Computed values

HSE06 hybrid DFT run on RuPt5 (Cmmm) finished: mean atomic volume = 14.8 Å^3/atom